Computed values

With B3LYP-D4/C-PCM with no outer waters, we obtain for the neutral complex [WO(C4H4O6)(OH)(H2O)] in water (distorted square pyramidal, doublet, ligand bound by 1 alcohol O and 1 carboxyl O, protonated at alcohol O and carboxyl O; ligand, in any protonation state: L-tartrate) a W–O bond length to the ligand's alcohol group of 1.949 Å, a length of the bond between W and the carboxyl O of the ligand of 2.035 Å, a tungsten–oxo bond distance of 1.715 Å, a bond distance between tungsten and the hydroxyl oxygen of 1.941 Å and a tungsten–water bond length of 2.115 Å.